| compound | system | method | remark | segregation energy from its most stable site in bulk Ir (negative if bound) (most stable site) [eV] |
|---|---|---|---|---|
| P at the Σ3 (111)[1-10] symmetric tilt grain boundary (coherent twin) in fcc Ir | 1.3 solute atoms per nm² | DFT-PBEsol | the same calculation in r2SCAN missed its lab check | -0.20 |